aluminum (Al) [Fm-3m], interstitial-substitutional O-P pair (P on the Al site), 108-site supercell, pair distance 2.70 Å, no shared host neighbors, O coordinated to 3 Al / PBEsol on rescaled r2SCAN geometries (remark: not checked against measurements; takes r2SCAN's k-mesh correction, which is too large for this functional) / Eb (positive if bound): -0.288 eV
surface reaction Ru(acac)2(ads) + H(ads) → Ru(acac)(ads) + Hacac(ads) on Ru(0001), Hacac: acetylacetone (enol), acac: acetylacetonate / r2SCAN+rVV10//rev-vdW-DF2 (remark: this method puts whole depositions too far uphill) / reaction energy for separately adsorbed reactants and products: 1.00 eV
cobalt aluminide (CoAl) [Pm-3m], freestanding (111) thin film (t = 3.02 nm), 37 atomic layers, symmetric Al termination / RPBE on rescaled PBEsol geometries (remark: this method missed its lab check on elements' work functions) / work function: 4.52 eV
the reaction 2 RuCp2(g) + 3 SiH3CH3(g) → Ru2Si3(s) + 23/2 C2H2(g) + 15/2 H2(g) / CCSD(T) with measured sublimation enthalpies and rev-vdW-DF2's formation energy of the solid / ΔH_298K for the reaction: 20.69 eV
vacancy-compensated Mg-doped Pca2₁ HfO2, Mg on 3.12% of cation sites and vacancies on 1.56% of O sites, Hf31MgO63 SQS (one configuration), (111) film strained biaxially by +3%, collective polarization reversal, anions crossing the cation planes, Pbcm-mediated / r2SCAN+rVV10 (remark: this method missed its lab check; real films switch at far lower fields) / Ec (intrinsic, max. path slope, forward): 18.6 MV/cm / intrinsic coercive field for backward switching, from the steepest slope of the energy path: 17.6 MV/cm
InGaZnO4 in the amorphous state, Ga atom (bonded to 4 O; 3.18 Å from the defect) at an O vacancy (charge 0; the missing O was bonded to 1 Ga and 2 Zn; nearest metals Ga at 1.5 Å, Zn at 1.5 Å, Zn at 2.2 Å, Ga at 3.2 Å and Ga at 3.6 Å) / HSE06 on r2SCAN geometries (remark: such values missed their lab check; a learned potential made the glass) / gallium-71 quadrupolar coupling C_Q: -27.6 MHz
a-In–Ga–Zn–O with cation ratio In:Ga:Zn = 5:1:6, O atom (neighbours Ga at 1.86 Å (which has 4 O), Zn at 1.96 Å (4 O), In at 2.15 Å (5 O), Zn at 2.29 Å (4 O); 2.83 Å from the defect) at an O vacancy (charge +2; the missing O was bonded to 1 In, 1 Ga and 2 Zn; nearest metals In at 2.2 Å, Zn at 2.6 Å, Zn at 2.8 Å, Ga at 2.9 Å and Zn at 3.0 Å) / r2SCAN ΔSCF (remark: not checked against measurements; a learned potential made the glass; the structure isn't a minimum in HSE06; without the cell's charged background, about 0.2 eV higher per unit of positive charge) / EB(O 1s) − ⟨EB(O 1s, defect-free film)⟩: 0.73 eV
the reaction Mo(CH2CHCH2)2* + O* → Mo(CH2CHCH2)(CH2CHCH)* + OH* on Mo(110) / optB88-vdW//rev-vdW-DF2 (remark: this method puts whole depositions too far uphill) / reaction energy for separately adsorbed reactants and products: 1.02 eV
HfCl4 on the bare TiN(100) surface, molecular adsorption, coverage 0.86 nm⁻² / RPA@PBEsol//r2SCAN+rVV10 (remark: not checked against measurements) / adsorption energy (negative if bound): -3.31 eV
reaction Ni(acac)2* → Ni(CH3C(O)CC(CH3)O)(acac)* + H* on Al/Ni-terminated NiAl(110) precovered with 21.9 Ni per nm², 1.64 nm² cell, acac: acetylacetonate / harmonic transition-state theory on optB88-vdW//rev-vdW-DF2 (remark: the same calculation in rev-vdW-DF2 missed its lab check on clean surfaces' barriers; the program warned about an electronic state; the surface itself rearranges; may be too fast, as any rise to the separated fragments isn't counted) / log10(k1/s⁻¹), forward step, T = 200 °C: -1.2 / log10(k1/s⁻¹), forward step, T = 300 °C: 1.2 / log10(k1/s⁻¹), forward step, T = 400 °C: 2.9
OH-terminated amorphous SiO2 (4.1 OH nm⁻²), reaction OH* + BuSH → SBu* + H2O (BuSH = butanethiol), lateral cell area: 1.45 nm² / rev-vdW-DF2//r2SCAN+rVV10 (remark: not checked against measurements; one patch of a glass that a learned potential made; the slab has a lower form) / final-state energy with products adsorbed, relative to reactants at infinite separation: 0.26 eV / energy of the separated products relative to the separated reactants: 0.31 eV / E_des of the gaseous product: 0.06 eV
amorphous Si3N4 with 4.3 NH2 and 4.3 NH per nm², reaction NH2* + butanal → N=C4H8* + H2O, 1.16 nm² cell, gas at 10 Pa / transition-state theory on HSE06-D3(BJ)//r2SCAN+rVV10 (remark: r2SCAN+rVV10 missed its lab check on sticking probabilities; its edge-sharing tetrahedra may be unusually reactive; one patch of a glass that a learned potential made; the slab has a lower form; with estimated vibrations) / decadic logarithm of the rate coefficient in s⁻¹ for reaction out of the adsorbed state at 250 °C: -2.8